a Σ17(334) boundary in molybdenum whose interstice 3 is occupied by sulfur was studied in PET-MAD (a learned potential), where its energy of segregation per defect equals -2.48 eV and its GB excess volume equals 0.484 Å.

the in-film S-on-Si substitution with 2 Ti and 4 Si neighbours at the a-Ti0.50Si0.50-on-Si contact (site 1, wide sample 4) was studied in a tunnelling model on HSE06 with spin–orbit coupling, where its log10(ρc [Ω·cm²]) equals -9.18.

Within PET-MAD (a learned potential), a Σ3(111) grain boundary in Mo with C in hole 1, in a 2-fold cell is found to have an energy of segregation per defect of -1.62 eV and a GB excess volume of 0.297 Å.

a Σ3(112) grain boundary in Ir with C in hole 1 was studied in PET-MAD (a learned potential), where its energy of segregation per defect equals -0.777 eV, its grain boundary excess energy equals 0.157 J/m^2 and its GB excess volume equals 0.535 Å.

O2 on the Ni(111) surface with 1/2 monolayer of preadsorbed oxygen was studied in HSE06 (VASP), where its O2 dissociation barrier height equals 2.8 eV, its O2 dissociative chemisorption energy equals 0.658 eV and its φ of the starting surface before O2 is added equals 6.93 eV.

oxygen adsorbed on a single atomic layer of magnesium on silver (111) subjected to +5% strain was studied in PET-MAD (a learned potential), where its O chemisorption energy at 1/4 ML equals -5.27 eV, its incremental adsorption energy of O from 1/4 to 1/2 ML coverage equals -5.46 eV, its incremental adsorption energy of O from 1/2 to 1 ML coverage equals -5.18 eV and its perpendicular stretch frequency ν_⊥ of O adatoms at 1/4 ML equals 279 1/cm.

Within PET-MAD (a learned potential), a Σ5(310) grain boundary in tungsten with one silicon atom in interstice 1 and another replacing the host atom at the spacious site, in a 2-fold supercell is found to have an energy of segregation per defect of -1.41 eV and a GB excess volume of 0.953 Å.

Within HSE06, Si hopping along O-Si⁴⁺-O at a Si(001)/SiO2 interface, model A (around 8: Si-O-Si 134° and 125°) at +0.7% strain is found to have an energy of formation relative to the atom in the silicon crystal of 4.29 eV, a net energy change on hopping of -0.826 eV and a migration energy barrier of 0.628 eV.

Within HSE06 with spin–orbit coupling, the gallium impurity occupying silicon site 1 in plane 3, surrounded by 4 Si, at an amorphous Ti0.50Si0.50 contact on silicon (sample 7) is found to have a segregation energy relative to the bulk of -1.07 eV and a ΔSBH for electrons of 0.481 eV.

the antimony impurity occupying silicon site 1 in plane 2, surrounded by 4 Si, at an amorphous Co0.50Si0.50 contact on silicon (sample 4) was studied in a tunnelling model on r2SCAN (VASP, relaxed, force limit: 0.01), where its log10(ρc [Ω·cm²]) equals -9.31.

Within PET-MAD (a learned potential), a (20-23) ruthenium grain boundary (form 2) containing an interstitial sulfur impurity at position 1 is found to have an energy of segregation per defect of -1.52 eV, a grain boundary excess energy of 0.839 J/m^2 and a GB excess volume of 0.483 Å.

oxygen on Rh(111), after 30 L of O2 at 300 K was studied in r2SCAN (VASP), where its differential O adsorption energy at the final coverage equals -1.96 eV and its mean ΔE_ads per adsorbed O atom equals -2.03 eV.